First-principles data

When a Cl atom (bonded to W; accepting an H bond from O; one of 2 alike) of intact adsorbed WCl6 on hydroxylated monoclinic HfO<sub>2</sub> (-111) facet with 2.3 terminal OH and 2.3 μ-OH groups per nm² (adsorbed at an areal density of 0.76/nm²) is calculated with r2SCAN ΔSCF on r2SCAN+rVV10 geometries (remark: its lab check passed, but had no case like this; at best metastable, as a reacted form is lower; a bond of the surface opens; less sure, as electrons probably drifted into a level that the hole pulls down), the Cl 2p3/2 binding energy (referenced to the vacuum level of the adsorbate-free surface, calibrated to one measured line) is 204.14 eV.